First-principles data

DFT (r2SCAN) gives tetragonal Mg2Co5InB2 (space group P4/mbm, tetragonal) a shear elastic modulus of 81.2 GPa, an E-modulus of 205 GPa, a transverse contraction ratio of 0.26, a mass density of 6.92 g/cm^3, a bulk modulus of elasticity of 143 GPa and an elastic anisotropy (universal index) of 0.53. DFT (r2SCAN) predicts that hexagonal RaMnS3 (space group P6_3/mmc, hexagonal) has a convex hull distance ΔE_hull of 0.0 meV/atom, an atomization energy per atom of 4.17 eV per atom, a mass density of 5.38 g/cm^3 and a SOC-corrected formation energy of -1.459 eV per atom. DFT (r2SCAN) gives tetragonal ErAgS2 (space group I4_1md, tetragonal) a hole effective mass mh* in the (001) plane of 0.43 m_e and a hole effective mass along c of 3.7 m_e. DFT (r2SCAN) gives hexagonal Ti6Sn2As (space group P-62m, hexagonal) a wavelength of the dip in reflectivity of 570 nm and a reflectance at the dip of 44 %.